DFT results

Pd4RhY5(1 1 0) slab (space group P4/mmm), 9.8 Å thick layer
functional: DFT (r2SCAN)
surface energy: 1.13 J/m²

CsBr3 (space group R-3m), (11-20) surface, 16.0 Å film
functional: WC
remark: doubtful: it includes the strain energy of another functional's geometry
surface energy: 0.06 J/m²